Simulation summary

NiTa8Se8 (Pnma)
functional: r²SCAN
mean Bader effective charge QB of Ni: -1.45 e
mean Bader effective charge QB of Ta: 1.10 e
mean Bader effective charge QB of Se: -0.92 e

Mg1 Se3 Zr1 (P21/m, no. 11)
functional: r2SCAN+rVV10
G: 26.5 GPa
E: 67.3 GPa
Poisson ratio: 0.27
crystal density: 4.87 g/cm³
modulus of hydrostatic compression: 47.9 GPa
universal anisotropy index (5G_V/GR + KV/KR − 6): 0.83

Al3 Hf1 Ni12 (P4/mmm, no. 123)
functional: r2SCAN + spin-orbit coupling
magnetic anisotropy energy density: -0.063 MJ/m³
magnetic anisotropy energy (MAE): -0.010 meV per magnetic atom
spin contribution to the magnetization: 0.16 T

Nb2 Ru5 Ta1 (Pbam, no. 55)
functional: r²SCAN
N(EF) including spin-orbit coupling: 0.36 per eV per atom
cohesive energy including spin-orbit coupling: 6.68 eV/atom